Within HISS, a-InGaZnO (In:Ga:Zn = 2:1:1) with one O atom replaced by Cl (where the host O had bonds of 1.84 Å to Ga, 1.86 Å to Zn and 2.14 Å to In) (remark: a learned potential made the glass; not checked against measurements; one site in one model; includes a lasting rearrangement of the glass) is found to have an energy change on filling the oxygen vacancy from ½Cl₂ (charge 0 before and +1 after, Fermi level at the conduction band edge, negative if favourable) of -2.34 eV and an energy change on filling the oxygen vacancy from ½Cl₂ (charge +2 before and +1 after, Fermi level at the conduction band edge, negative if favourable) of -2.74 eV.
a-InGaZnO (In:Ga:Zn = 4:2:3) with one O atom replaced by N (site: O, original bonds: O–In 2.05 Å, O–In 2.10 Å, O–In 2.11 Å) was studied in HSE06 (relaxed in HSE06) (remark: a learned potential made the glass; not checked against measurements, and a related check on crystals missed; one site in one model), where its energy change on filling the oxygen vacancy from ½N₂ (charge 0 before and -1 after, Fermi level at the conduction band edge, negative if favourable) equals 1.23 eV and its energy change on filling the oxygen vacancy from ½N₂ (charge +2 before and -1 after, Fermi level at the conduction band edge, negative if favourable) equals 0.72 eV.
N_O in a-InGaZnO₄ (cooling rate 3 K/ps) (where the host O had bonds of 1.87 Å to Ga, 2.06 Å to Zn and 2.12 Å to In) was studied in HSE06 (relaxed in HSE06) (remark: a learned potential made the glass; not checked against measurements, and a related check on crystals missed; one site in one model), where its energy change on filling the oxygen vacancy from ½N₂ (charge 0 before and -1 after, Fermi level at the conduction band edge, negative if favourable) equals -0.14 eV and its energy change on filling the oxygen vacancy from ½N₂ (charge +2 before and -1 after, Fermi level at the conduction band edge, negative if favourable) equals -0.38 eV.
N on O's site in amorphous In-Zn oxide (In:Zn = 1:5) (at an O site originally bonded to Zn at 2.00 Å, Zn at 2.11 Å, In at 2.15 Å, In at 2.21 Å) was studied in r2SCAN meta-GGA (remark: a learned potential made the glass; not checked against measurements, and a related check on crystals missed; one site in one model), where its energy change on filling the oxygen vacancy from ½N₂ (charge 0 before and -1 after, Fermi level at the conduction band edge, negative if favourable) equals 1.06 eV and its energy change on filling the oxygen vacancy from ½N₂ (charge +2 before and -1 after, Fermi level at the conduction band edge, negative if favourable) equals 1.93 eV.
Within HSE06 (relaxed in HSE06), a-InGaZnO (In:Ga:Zn = 5:1:6) with one O atom replaced by Cl (O site originally coordinated by two Zn at 1.90 and 1.93 Å and one In at 2.09 Å) (remark: a learned potential made the glass; not checked against measurements; one site in one model; includes a lasting rearrangement of the glass) is found to have an energy change on filling the oxygen vacancy from ½Cl₂ (charge 0 before and +1 after, Fermi level at the conduction band edge, negative if favourable) of -2.09 eV and an energy change on filling the oxygen vacancy from ½Cl₂ (charge +2 before and +1 after, Fermi level at the conduction band edge, negative if favourable) of -1.87 eV.
Within HSE06 (relaxed in HSE06), a-InGaZnO (In:Ga:Zn = 1:2:1) with one O atom replaced by N (O site whose first coordination shell was Ga, Ga, Zn and In at 1.95, 1.98, 2.03 and 2.16 Å, respectively) (remark: a learned potential made the glass; not checked against measurements, and a related check on crystals missed; one site in one model) is found to have an energy change on filling the oxygen vacancy from ½N₂ (charge 0 before and -1 after, Fermi level at the conduction band edge, negative if favourable) of -0.21 eV and an energy change on filling the oxygen vacancy from ½N₂ (charge +2 before and -1 after, Fermi level at the conduction band edge, negative if favourable) of -0.70 eV.
Within HSE06 hybrid DFT, a substitutional fluorine impurity (F_O) in an amorphous oxide of Ga and Zn in the atomic ratio 1:1 (on O site, pre-defect bond distances 1.91 Å to Ga and 1.98/2.00/2.02 Å to Zn) (remark: a learned potential made the glass; not checked against measurements; one site in one model) is found to have an energy change on filling the oxygen vacancy from ½F₂ (charge 0 before and +1 after, Fermi level at the conduction band edge, negative if favourable) of -4.71 eV and an energy change on filling the oxygen vacancy from ½F₂ (charge +2 before and +1 after, Fermi level at the conduction band edge, negative if favourable) of -4.04 eV.
Cl_O in a-Ga₂O₃ (site: O, original bonds: O–Ga 1.86 Å, O–Ga 1.86 Å, O–Ga 1.91 Å) was studied in r2SCAN meta-GGA (remark: a learned potential made the glass; not checked against measurements; one site in one model), where its energy change on filling the oxygen vacancy from ½Cl₂ (charge 0 before and +1 after, Fermi level at the conduction band edge, negative if favourable) equals -1.18 eV and its energy change on filling the oxygen vacancy from ½Cl₂ (charge +2 before and +1 after, Fermi level at the conduction band edge, negative if favourable) equals -3.46 eV.
a-InGaZnO (In:Ga:Zn = 2:1:3) with one O atom replaced by F (O site, d(O–Zn) = 1.94, 1.97 Å and d(O–In) = 2.12, 2.27 Å in the pristine structure) was studied in HISS (remark: a learned potential made the glass; not checked against measurements; one site in one model), where its energy change on filling the oxygen vacancy from ½F₂ (charge 0 before and +1 after, Fermi level at the conduction band edge, negative if favourable) equals -4.32 eV and its energy change on filling the oxygen vacancy from ½F₂ (charge +2 before and +1 after, Fermi level at the conduction band edge, negative if favourable) equals -4.65 eV.
F on O's site in amorphous In-Zn oxide (In:Zn = 5:1) (at an O site originally bonded to Zn at 2.04 Å, In at 2.27 Å, In at 2.32 Å, In at 2.43 Å, In at 2.53 Å) was studied in HSE06 (relaxed in HSE06) (remark: a learned potential made the glass; not checked against measurements; one site in one model), where its energy change on filling the oxygen vacancy from ½F₂ (charge +2 before and +1 after, Fermi level at the conduction band edge, negative if favourable) equals -4.14 eV.
a-InGaZnO (In:Ga:Zn = 1:1:4) with one O atom replaced by Cl (averaged over sites) was studied in HISS (remark: a learned potential made the glass; not checked against measurements; the sites that gave a value needn't be typical), where its energy change on filling the oxygen vacancy from ½Cl₂ (charge 0 before and +1 after, Fermi level at the conduction band edge, negative if favourable) equals -1.87 eV and its energy change on filling the oxygen vacancy from ½Cl₂ (charge +2 before and +1 after, Fermi level at the conduction band edge, negative if favourable) equals -2.85 eV.
Within DD-PBE0, a-InGaZnO (In:Ga:Zn = 1:4:1) with one O atom replaced by Cl (site: O, original bonds: O–Ga 1.83 Å, O–Ga 1.92 Å, O–Ga 2.15 Å) (remark: a learned potential made the glass; not checked against measurements; one site in one model) is found to have an energy change on filling the oxygen vacancy from ½Cl₂ (charge 0 before and +1 after, Fermi level at the conduction band edge, negative if favourable) of -1.15 eV and an energy change on filling the oxygen vacancy from ½Cl₂ (charge +2 before and +1 after, Fermi level at the conduction band edge, negative if favourable) of -2.42 eV.
Within DD-PBE0, a substitutional fluorine impurity (F_O) in an amorphous oxide of In and Zn in the atomic ratio 1:2 (O site originally coordinated by three Zn at 1.92, 1.99 and 2.08 Å and one In at 2.10 Å) (remark: a learned potential made the glass; not checked against measurements; one site in one model; a lower form of another sort isn't counted) is found to have an energy change on filling the oxygen vacancy from ½F₂ (charge 0 before and +1 after, Fermi level at the conduction band edge, negative if favourable) of -3.35 eV and an energy change on filling the oxygen vacancy from ½F₂ (charge +2 before and +1 after, Fermi level at the conduction band edge, negative if favourable) of -3.63 eV.
Within HISS, a-InGaZnO (In:Ga:Zn = 3:2:1) with one O atom replaced by F (where the host O had bonds of 1.82 Å to Ga, 1.88 Å to Zn and 2.14 Å to In) (remark: a learned potential made the glass; not checked against measurements; one site in one model) is found to have an energy change on filling the oxygen vacancy from ½F₂ (charge 0 before and +1 after, Fermi level at the conduction band edge, negative if favourable) of -4.62 eV and an energy change on filling the oxygen vacancy from ½F₂ (charge +2 before and +1 after, Fermi level at the conduction band edge, negative if favourable) of -5.26 eV.
a substitutional nitrogen impurity (N_O) in an amorphous oxide of In and Ga in the atomic ratio 1:5 (O site originally coordinated by two Ga at 1.82 and 1.85 Å and one In at 2.13 Å) was studied in HISS (remark: a learned potential made the glass; not checked against measurements, and a related check on crystals missed; one site in one model), where its energy change on filling the oxygen vacancy from ½N₂ (charge 0 before and -1 after, Fermi level at the conduction band edge, negative if favourable) equals -1.29 eV and its energy change on filling the oxygen vacancy from ½N₂ (charge +2 before and -1 after, Fermi level at the conduction band edge, negative if favourable) equals -3.89 eV.
N on O's site in amorphous In-Ga-Zn oxide (In:Ga:Zn = 4:1:1) (mean over sites) was studied in r2SCAN meta-GGA (remark: a learned potential made the glass; not checked against measurements, and a related check on crystals missed; only 7 of 14 sites gave a value; the sites that gave a value needn't be typical), where its energy change on filling the oxygen vacancy from ½N₂ (charge 0 before and -1 after, Fermi level at the conduction band edge, negative if favourable) equals 1.08 eV.
a substitutional chlorine impurity (Cl_O) in an amorphous oxide of In and Ga in the atomic ratio 1:1 (threefold O site in the pristine host, with Ga at 1.83 Å and In at 2.09 and 2.10 Å) was studied in r2SCAN meta-GGA (remark: a learned potential made the glass; not checked against measurements; one site in one model), where its energy change on filling the oxygen vacancy from ½Cl₂ (charge 0 before and +1 after, Fermi level at the conduction band edge, negative if favourable) equals -2.16 eV and its energy change on filling the oxygen vacancy from ½Cl₂ (charge +2 before and +1 after, Fermi level at the conduction band edge, negative if favourable) equals -1.14 eV.
a-InGaZnO (In:Ga:Zn = 1:1:2) with one O atom replaced by N (average over 3 sites with 2 Ga and 1 Zn in the first shell of the replaced oxygen) was studied in HSE06 hybrid DFT (remark: a learned potential made the glass; not checked against measurements, and a related check on crystals missed), where its energy change on filling the oxygen vacancy from ½N₂ (charge +2 before and -1 after, Fermi level at the conduction band edge, negative if favourable) equals -0.23 eV.
Within r2SCAN meta-GGA, a substitutional chlorine impurity (Cl_O) in an amorphous oxide of In and Ga in the atomic ratio 2:1 (O site, d(O–Ga) = 1.87, 1.89 Å and d(O–In) = 2.41, 2.47 Å in the pristine structure) (remark: a learned potential made the glass; not checked against measurements; one site in one model) is found to have an energy change on filling the oxygen vacancy from ½Cl₂ (charge 0 before and +1 after, Fermi level at the conduction band edge, negative if favourable) of -2.13 eV and an energy change on filling the oxygen vacancy from ½Cl₂ (charge +2 before and +1 after, Fermi level at the conduction band edge, negative if favourable) of -1.23 eV.
N on O's site in amorphous In-Ga oxide (In:Ga = 3:1) (at an O site originally bonded to Ga at 1.91 Å, In at 2.20 Å, In at 2.21 Å, In at 2.33 Å) was studied in HSE06 hybrid DFT (remark: a learned potential made the glass; not checked against measurements, and a related check on crystals missed; one site in one model), where its energy change on filling the oxygen vacancy from ½N₂ (charge 0 before and -1 after, Fermi level at the conduction band edge, negative if favourable) equals -0.16 eV and its energy change on filling the oxygen vacancy from ½N₂ (charge +2 before and -1 after, Fermi level at the conduction band edge, negative if favourable) equals 0.79 eV.
a substitutional nitrogen impurity (N_O) in an amorphous oxide of In and Ga in the atomic ratio 1:2 (averaged over sites) was studied in r2SCAN meta-GGA (remark: a learned potential made the glass; not checked against measurements, and a related check on crystals missed), where its energy change on filling the oxygen vacancy from ½N₂ (charge 0 before and -1 after, Fermi level at the conduction band edge, negative if favourable) equals -0.10 eV and its energy change on filling the oxygen vacancy from ½N₂ (charge +2 before and -1 after, Fermi level at the conduction band edge, negative if favourable) equals -0.08 eV.
N on O's site in amorphous In-Ga-Zn oxide (In:Ga:Zn = 3:1:1) (at an O site originally bonded to Ga at 1.87 Å, In at 2.18 Å, In at 2.25 Å, In at 2.30 Å) was studied in HISS (remark: a learned potential made the glass; not checked against measurements, and a related check on crystals missed; one site in one model), where its energy change on filling the oxygen vacancy from ½N₂ (charge 0 before and -1 after, Fermi level at the conduction band edge, negative if favourable) equals -0.26 eV and its energy change on filling the oxygen vacancy from ½N₂ (charge +2 before and -1 after, Fermi level at the conduction band edge, negative if favourable) equals -1.30 eV.
Within HSE06 (relaxed in HSE06), N on O's site in amorphous In-Ga-Zn oxide (In:Ga:Zn = 3:1:2) (mean over sites) (remark: a learned potential made the glass; not checked against measurements, and a related check on crystals missed; the sites that gave a value needn't be typical) is found to have an energy change on filling the oxygen vacancy from ½N₂ (charge 0 before and -1 after, Fermi level at the conduction band edge, negative if favourable) of 1.01 eV and an energy change on filling the oxygen vacancy from ½N₂ (charge +2 before and -1 after, Fermi level at the conduction band edge, negative if favourable) of 0.98 eV.
Within HSE06 hybrid DFT, a substitutional chlorine impurity (Cl_O) in an amorphous oxide of Ga and Zn in the atomic ratio 5:1 (site: O, original bonds: O–Ga 1.83 Å, O–Ga 1.84 Å, O–Ga 1.92 Å) (remark: a learned potential made the glass; not checked against measurements; one site in one model) is found to have an energy change on filling the oxygen vacancy from ½Cl₂ (charge 0 before and +1 after, Fermi level at the conduction band edge, negative if favourable) of 0.40 eV and an energy change on filling the oxygen vacancy from ½Cl₂ (charge +2 before and +1 after, Fermi level at the conduction band edge, negative if favourable) of -2.12 eV.
Within r2SCAN meta-GGA, a-InGaZnO (In:Ga:Zn = 2:3:1) with one O atom replaced by F (averaged over sites) (remark: a learned potential made the glass; not checked against measurements) is found to have an energy change on filling the oxygen vacancy from ½F₂ (charge 0 before and +1 after, Fermi level at the conduction band edge, negative if favourable) of -4.54 eV and an energy change on filling the oxygen vacancy from ½F₂ (charge +2 before and +1 after, Fermi level at the conduction band edge, negative if favourable) of -4.46 eV.
Within HSE06 hybrid DFT, F on O's site in amorphous In2O3 (at an O site originally bonded to In at 2.09 Å, In at 2.14 Å, In at 2.17 Å) (remark: a learned potential made the glass; not checked against measurements; one site in one model) is found to have an energy change on filling the oxygen vacancy from ½F₂ (charge +2 before and +1 after, Fermi level at the conduction band edge, negative if favourable) of -3.12 eV.
a-InGaZnO (In:Ga:Zn = 1:3:2) with one O atom replaced by N (where the host O had bonds of 1.84 Å to Ga, 1.88 Å to Zn and 2.22 Å to In) was studied in r2SCAN meta-GGA (remark: a learned potential made the glass; not checked against measurements, and a related check on crystals missed; one site in one model), where its energy change on filling the oxygen vacancy from ½N₂ (charge 0 before and -1 after, Fermi level at the conduction band edge, negative if favourable) equals -0.46 eV and its energy change on filling the oxygen vacancy from ½N₂ (charge +2 before and -1 after, Fermi level at the conduction band edge, negative if favourable) equals -0.87 eV.
Within HSE06 hybrid DFT, a-InGaZnO (In:Ga:Zn = 2:1:2) with one O atom replaced by Cl (O site, defect-free cell: d(O–Zn) = 1.88 Å, d(O–Ga) = 2.07 Å, d(O–In) = 2.16, 2.34 Å) (remark: a learned potential made the glass; not checked against measurements; one site in one model) is found to have an energy change on filling the oxygen vacancy from ½Cl₂ (charge 0 before and +1 after, Fermi level at the conduction band edge, negative if favourable) of -1.69 eV and an energy change on filling the oxygen vacancy from ½Cl₂ (charge +2 before and +1 after, Fermi level at the conduction band edge, negative if favourable) of -1.01 eV.